DFT results

formula, space group, system, functional, remark, result
ZrCuSn2, P4/nmm, "neutral Sn vacancy, site 2b at 0.75 0.25 0.5, Sn-rich", DFT (r2SCAN), -, unrelaxed formation energy 1.51 eV; change of net moment 0.0 μB
ThSi2-type yttrium disilicide, -, dilute Ga impurity, DFT (r2SCAN), it replaces Si, heat of solution at saturation -0.14 eV; change of volume 1.8 Å³ per solute atom; strongest binding with a neighbouring vacancy -0.01 eV